Simulation summary

PET-OMat-S (machine-learned potential) gives the (010) surface of YbPd2Si in Pnma (3.4 Å film) a specific surface energy of 1.66 J/m2.